Task: estimate the r²SCAN result for the S-on-Al substitutional defect at a CsCl-type RuAl Σ5 (210)[001] symmetric tilt CSL boundary (solute coverage 0.84 atoms/nm²) (remark: not checked against measurements).
Answer: most-stable-site segregation energy, bulk RuAl same-site reference, negative when bound -1.03 eV